compound  symmetry  system  theory  result
Na2BiCu4O8  P2_1/c  -  r2SCAN  modulus of rigidity 27 GPa; elastic modulus (E) 73 GPa
CsNi3Ge2Si2  R-3m  -  PBEsol  K0 27 GPa
reedmergnerite (NaSi3BO8)  -  (001) face  HSE06, as a correction to r2SCAN+rVV10  ionization energy I from DFT-HSE06 9.28 eV; EA (HSE06) 2.02 eV
GSO (Gd2SiO5)  -  -  r2SCAN+rVV10  modulus of rigidity 64 GPa; elastic modulus (E) 167 GPa